low-density a-InGaZnO4 (ρ = 4.75 g/cm³), Zn atom (neighbours O at 1.84, 1.87 and 1.94 Å; nearest metal Ga at 2.71 Å; 2.36 Å from the defect) at an O vacancy (charge +2; the missing O was bonded to 1 In, 1 Ga and 1 Zn; nearest metals In at 2.3 Å, Zn at 2.4 Å, Ga at 2.7 Å, Zn at 2.9 Å and Zn at 3.5 Å) by r2SCAN ΔSCF (remark: not checked against measurements; a learned potential made the glass; includes a lasting rearrangement of the glass; without the cell's charged background, about 0.2 eV higher per unit of positive charge) => core-level Zn 2p binding-energy shift (relative to its element's mean in the defect-free film) 0.66 eV